[SCAN] Ba2PCl (R-3m), (11-20) surface, 9.2 Å film: electron affinity = 1.53 eV